Simulation summary

Within r²SCAN, L12 CoPt$_3$ (+3% biaxial strain in (001), no Poisson relaxation) is found to have a softest optical mode frequency at q = 0 (negative if unstable) of 92.83 cm⁻¹.